- N + Mo system (two neutral atoms in free space), lowest-lying state found, unrestricted orbitals: scalar-relativistic r2SCAN (remark: spin-contaminated, so the true ground state's may differ) number of excess majority-spin electrons at a distance of 0.7 Å 1
- Sn + Os system (two neutral atoms in free space), lowest-lying state found, unrestricted orbitals: scalar-relativistic r2SCAN number of excess majority-spin electrons at a distance of 0.4 Å 2, number of excess majority-spin electrons at a distance of 0.6 Å 0.00, number of excess majority-spin electrons at a distance of 0.7 Å 0.00, number of excess majority-spin electrons at a distance of 0.8 Å 0.00, number of excess majority-spin electrons at a distance of 0.9 Å 0.00, number of excess majority-spin electrons at a distance of 1 Å 0.00